r²SCAN predicts that BaYCo2O6 (P4/mmm) has a ρ of 6.61 g/cm3 and a cohesive energy of 5.43 eV per atom.
r²SCAN+rVV10 predicts that the calcium beryllium phosphide Ca2BeP2 (Pbcm) has a ρ of 2.44 g/cm3, a formation energy ΔEcp relative to the most competing phases of 8 meV/atom and a cohesive energy of 4.23 eV per atom.
r²SCAN gives the lithium indium titanium oxide LiInTiO4 (Imma) a theoretical energy gap of 3.1 eV.
r²SCAN+rVV10 predicts that TlRhZrS4 (C2/c) has an atomic volume of 22 Å^3/atom.
HSE06 gives the cesium silver zirconium telluride CsAgZrTe3 (Cmcm) a theoretical smallest direct gap of 0.25 eV.
the RPA on formation and cohesion (on PBEsol's orbitals) predicts that Cl4O2F6 (P-1) has a RPA energy of formation ΔEf of -0.23 eV per atom and an E_coh (RPA) of 1.28 eV per atom.
r²SCAN predicts that the potassium manganese iron sulfide KMn2FeS4 (P2/c) has a theoretical smallest direct gap of 0.67 eV.
HSE06 predicts that hexagonal-diamond Ge has a theoretical smallest direct gap of 0.42 eV.